First-principles data

Task: estimate the r2SCAN+rVV10 result for the reaction O-[C3H9Si]* + NiCp2 → O-Ni(C5H5)* + [C3H9Si]C5H5 (NiCp2 = bis(cyclopentadienyl)nickel) at a full inhibitor layer of (dimethylamino)trimethylsilane (bound by SiMe3(NMe2) + H* → SiC3H9* + C2H7N; 0.7 per nm²) on methylated amorphous SiO2 (a model of SiOCH), with 2.8 Si-CH3 and 1.4 OH per nm² (1.45 nm² cell) (remark: not checked against measurements; one patch of a glass that a learned potential made; the slab may have a lower form).
Answer: reaction energy (from the separated reactants to the adsorbed products) 1.10 eV

Q: What does r2SCAN+rVV10 give for the reaction O-H* + Hf(NMe2)4 → O-Hf(NMe2)3* + HNMe2 (Hf(NMe2)4 = tetrakis(dimethylamido)hafnium) at a full inhibitor layer of (dimethylamino)dimethyl(3,3,3-trifluoropropyl)silane (bound by SiMe2(C2H4CF3)(NMe2) + H* → SiC5H10F3* + C2H7N; 1.7 per nm²) on a-HfO<sub>2</sub> (6.7 OH/nm²) (1.19 nm² of surface per supercell) (remark: not checked against measurements; a surface atom is drawn up, over an unknown barrier; one patch of a glass that a learned potential made)?
A: The reaction energy (from the separated reactants to the adsorbed products) is -0.73 eV and the reaction energy (from the separated reactants to the separated products) is -0.28 eV.